HISS run on alpha-quartz SiO2 [P3221], pair made of Hf at the Si position and F at the O position, total spin moment of 0 μB in the +1 charge state and 1 μB in the 0 charge state, with a metastable structure in the +1 charge state (remark: it has rearranged away from the named sites; one charge is never the lowest (negative U); the carrier changes its orbital on the way; one vibration describes it poorly; other motions may carry the capture; such barriers missed their lab check, and real ones can be far lower) finished: Marcus barrier for electron capture in charge state +1 = 0.02 eV
r²SCAN run on amorphous Ga2O3, O atom (bonded to 4 Ga; 2.98 Å from the defect) at interstitial H (charge -1; as H on metal; nearest metals Ga at 1.5 Å, Ga at 2.6 Å, Ga at 2.6 Å, Ga at 2.7 Å and Ga at 3.4 Å) (remark: such values missed their lab check; a learned potential made the glass; usually not the lowest form at this charge) finished: oxygen-17 quadrupolar coupling C_Q = -2.37 MHz, EFG asymmetry parameter η = 0.19
PBEsol run on Sb atom replacing Si at the coincident-lattice interface between orthorhombic Pnma NiSi(010) and TaN(0001) of WC structure type with Ta termination, area per solute 1.42 nm², supercell with 5:19 surface cells, rotation angle 7.4°, in-plane strains in TaN of 3.5% and -3% (remark: not checked against measurements; an idealized interface, with no sites tried inside the TaN) finished: energy change on moving the solute from a substitutional site in bulk NiSi to the most stable segregation site = -0.44 eV
r2SCAN+rVV10 run on a-HfO2 with 6.7 surface OH sites per nm², band of the antisymmetric Hf-O stretch of O bonded to two Hf (one mode per cell) at the reacting site before the step O-HfCl3* + H2O → O-HfCl2(OH)* + HCl (earlier: HfCl4 binds at O-H and loses Cl as HCl), cell area 1.2 nm² (remark: one small patch, and a learned potential made the glass) finished: average interatomic distance in the bonds that stretch = 1.904 angstrom, k∥ (Cartesian, interatomic, along the bond) = 24.0 eV/Å², assigned motion's contribution to the vibrational band = 79 %
rev-vdW-DF2//r2SCAN+rVV10 run on LiF(100) slab, reaction Li* + N2H4(g) → Li(N2H4)* at a top Li atom (originally bonded to 5 F), 1.18 nm² surface cell (remark: not checked against measurements) finished: reaction energy ΔE for taking up the ligand = -0.45 eV
PBEsol on HSE06 geometries run on corundum (Al2O3), pair made of Zr at the Al position and Y at the Al position, spin-1 center in the -1 charge state, symmetry close to C1 finished: total net spin on aluminum atoms = 0.07 electrons, total net spin on oxygen atoms = 0.57 electrons, total net spin on yttrium atoms = 0.34 electrons, total net spin on zirconium atoms = 1.02 electrons
PBEsol + Kubo-Greenwood run on W [Im-3m], randomly placed Ga atoms on W sites, 3.0 per 100 lattice sites, atoms at rest, averaged over directions (remark: spin-orbit coupling, which is left out, would probably raise it) finished: ρ0 = 24.3 μΩ-cm, specific residual resistivity of the defects ρ0/c = 8.1 μΩ cm per % of sites
HSE06 on r2SCAN geometries run on a-InGaO (In:Ga = 3:1), In atom (bonded to 6 O; to 5 O without the defect; 2.59 Å from the defect) at interstitial H (charge +1; as a hydroxyl; nearest metals In at 2.6 Å, In at 2.6 Å, In at 2.6 Å, In at 2.8 Å and In at 3.2 Å) (remark: such values missed their lab check, which had only other elements; a learned potential made the glass; includes a lasting rearrangement of the glass) finished: ¹¹⁵In quadrupole coupling C_Q (eQV_zz/h) = 411 MHz